According to LDA, the neutral V<sub>Sb</sub> defect (2-fold site) in CsRbS<sub>4</sub>Sb<sub>2</sub> in C2 (supercell of 32 atoms) (remark: doubtful) has a net spin magnetisation per cell of 0.000 Bohr magnetons and a highest spin magnetic moment among all atomic sites of 0.000 Bohr magnetons.
At the r²SCAN level, the neutral B<sub>i</sub> defect in InNTi<sub>2</sub> in R3m (supercell of 28 atoms) shows a maximum host-atom displacement of 0.173 Å.
At the r2SCAN+D4 level, the neutral V<sub>Ag</sub> defect (next to 2 Ag, 3 Al and 7 Zn) in Ag<sub>3</sub>Al<sub>2</sub>Zn<sub>4</sub> in C2/m (vs. pure elements, 36 atoms/cell) shows a formation enthalpy of 0.6 eV.
According to MACE-MPA-0 (machine-learned potential), the (010) face of Al<sub>3</sub>As<sub>4</sub>In<sub>2</sub>P in Cm (4.1 Å thin film) has a surface energy of 0.5 J m⁻².
At the LDA level, the (100) surface of Y2Pt2Sn in P4/mbm (7.6 Å film) shows a density of states within about 0.2 eV of the Fermi energy of 0.630 states/eV per atom.
At the r²SCAN level, a neutral Pd vacancy (site 2 of 5) in Hf3Pd12Ag in P4/mmm (32-atom cell) shows a density of states within about 0.4 eV of the Fermi energy of 0.376 states/eV per atom.
According to r²SCAN, the neutral V<sub>Ir</sub> defect in CIrPdY<sub>2</sub> in P4/mmm (supercell of 40 atoms) has an average outward displacement of the defect's nearest neighbors of -0.004 Å and a maximum host-atom displacement of 0.132 Å.
At the HSE12s level, the (101) face of tetragonal yttrium niobate (9.3 Å thin film) (remark: doubtful: it includes the strain energy of another functional's geometry) shows a surface energy of 1.2 J m⁻².
According to r2SCAN+rVV10, the (11-20) surface of Sc2GeN in P63/mmc (8.0 Å film) has a computed VBM–CBM gap of 0.0 eV.
At the r²SCAN level, a (110)-cut slab of CdLi<sub>2</sub>Sb (t ≈ 7 Å, outermost Cd atoms replaced with Zn) shows a work function of 3.9 eV.
At the MACE-MPA-0 (machine-learned potential) level, Cu<sub>3</sub>Ni in Pmmn shows a ΔE<sub>f</sub> of 0.0 eV/atom.
In the lab, undoped Cu2ZnGeS4 (kesterite, I-4) shows an optical gap of 1.85 eV (powder, 298 K, direct-transition Tauc plot, synthesized with 5% sulfur excess, diffuse reflectance). According to HSE06, the Ti<sub>Zn</sub> defect in kesterite CZGS (substitution level 1/4) (remark: doubtful) has a computed maximum bandgap in the neighbourhood of the Fermi energy of 0.896 eV.
At the HISS level, MnNi<sub>5</sub>Pt<sub>6</sub> in P2/m shows a density of states within about 0.4 eV of the Fermi energy of 0.268 states/eV per atom, a spin polarisation near the Fermi level of -24.27 % and a highest spin magnetic moment among all atomic sites of 4.272 Bohr magnetons.
According to r2SCAN+rVV10, Br<sub>5</sub>IMg<sub>2</sub>Mn in Cm (remark: doubtful) has a CBM effective mass of 2.11 m_0.
According to r²SCAN, Mn substituting for Fe in Ba2FeTaO6 in Fm-3m (1 in 4) (remark: not the ground state) has a length of lattice vector a of 8.112 Å, a mean dopant-site bond length (CN = 6) of 2.055 Å and a change in cell volume per atom of -0.161 %.
At the HSE06 level, Co<sub>3</sub>Ni in R-3m (remark: doubtful: it includes the strain energy of another functional's geometry) shows a ΔE<sub>f</sub> of -0.1 eV/atom.
According to r²SCAN, the Hg<sub>In</sub> defect in InMgSc<sub>2</sub> in P4/mmm (substitution level 1/8) (remark: doubtful: the average over energy may be far from the value at the Fermi level itself, and can even change the other way) has a density of states within about 0.4 eV of the Fermi energy of 0.788 states/eV per atom.
According to HSE06, the (010) face of SSe<sub>3</sub>Sr<sub>4</sub> in P2/c (8.7 Å thin film) has a mean nearest-neighbour distance of 2.972 Å, a height difference between the highest and lowest nuclei in the film of 6.600 Å and a shortest nearest-neighbor distance of 2.899 Å.
According to HSE06, the P<sub>Bi</sub> defect (6-fold site) in BiO<sub>2</sub> (bismuth tetroxide) in C2/c (substitution level 1/12) (remark: doubtful: it includes the strain energy of another functional's geometry) has a ΔE<sub>sub</sub> of -2.7 eV.
According to PBEsol, the neutral C<sub>i</sub> defect in C<sub>3</sub>Ga<sub>2</sub>Hf<sub>8</sub>N<sub>3</sub> in P-3m1 (supercell of 48 atoms) has a density of states within about 0.4 eV of the Fermi energy of 0.284 states/eV per atom.
At the rev-vdW-DF2 level, Ir<sub>2</sub>Sn<sub>3</sub>Ti<sub>3</sub> in P-62m shows a density of states within about 0.4 eV of the Fermi energy of 0.735 states/eV per atom.
According to HSE12s, an atomically thin sheet of PdSe<sub>3</sub>Sn in P2<sub>1</sub>/m (2 monolayers) (remark: doubtful: the k-mesh, or the interpolation on it, may be too coarse) has a density of states within about 0.2 eV of the Fermi energy of 0.295 states/eV per atom.
According to r2SCAN+D4, the (001) face of Li<sub>2</sub>O (lithia) in P4<sub>2</sub>/mnm (18.4 Å thin film) (remark: doubtful: it includes the strain energy of another functional's geometry) has a surface energy of 1.4 J m⁻².
According to PET-OMat-S (machine-learned potential), Si substituting for As in AsP3 in R3 (1 in 18) has a ΔE<sub>sub</sub> of 0.3 eV.
According to r2SCAN+rVV10, the neutral V<sub>Sc</sub> defect (site 3 of 5) in AlN<sub>8</sub>Sc<sub>7</sub> in P2/m (vs. pure elements, 32 atoms/cell) (remark: doubtful: it includes the strain energy of another functional's geometry) has a formation enthalpy of 10.5 eV.
At the TASK level, the Hf<sub>Ti</sub> defect in ZnTiF<sub>6</sub> (zinc hexafluorotitanate) in P-31c (substitution level 1/6) shows a computed maximum bandgap in the neighbourhood of the Fermi energy of 4.993 eV and a computed highest occupied to lowest unoccupied eigenvalue gap of 4.993 eV.
According to r²SCAN, the neutral Au<sub>Cs</sub> defect in AuBiCs<sub>2</sub> in Cmcm (supercell of 32 atoms) has a maximum host-atom displacement of 1.222 Å.
At the PET-MAD-S 1.6 (machine-learned potential) level, the Ag<sub>Au</sub> defect (8-fold site) in Al<sub>2</sub>Au<sub>3</sub>Sr<sub>3</sub> in P2<sub>1</sub>/m (substitution level 1/12) shows a ΔE<sub>sub</sub> of 1.0 eV.
At the r2SCAN+SOC level, the (001) face of N<sub>3</sub>NbSr<sub>2</sub> in C2/c (12.5 Å thin film) shows an ionisation energy of 4.1 eV.
According to rev-vdW-DF2, an atomically thin sheet of Ge<sub>4</sub>Se<sub>3</sub>Te in P2<sub>1</sub>/m (2 monolayers) has a conduction band minimum below the vacuum level of 3.8 eV.
According to PET-OMAD-S+D3(BJ) (machine-learned potential), the (010) face of As<sub>3</sub>Ga<sub>5</sub>PSb in Cm (8.1 Å thin film) has a surface energy of 0.9 J m⁻².
At the HSE06 level, the (001) surface of Pd3Ni2 in C2/c (8.6 Å film) shows a total magnetic moment per atom of 0.6 μB per atom.